## a Si dangling bond (backed by one Ge, one O and one Si) near the interface of SiO2 on Si0.5Ge0.5(001) strained to Si, 0.7 Å into the Si0.5Ge0.5 from interface 2, total charge -1, reaction: Si-H + H in a bond of the channel → bare Si + H2
hybrid DFT (HSE06) results
remark: one path at one site in one model; the bonds that change differ from those named; this method missed its lab check
energy of the initial state relative to the neutral dangling bond alone, H2 in the gas and an electron at the conduction edge of Si0.5Ge0.5: -0.35 eV
energy of the transition state relative to the neutral dangling bond alone, H2 in the gas and an electron at the conduction edge of Si0.5Ge0.5: 0.86 eV